In-Zn-O in the amorphous phase (In:Zn at. ratio 1:1), defect-free, melt-quenched sample 7 by r²SCAN ΔSCF (remark: such values missed their lab check; a learned potential made the glass) → change in the mean binding-energy difference O 1s less In 3d (relative to crystalline In2O3) -0.10 eV, change in the mean binding-energy difference O 1s less Zn 2p (relative to crystalline ZnO) -0.48 eV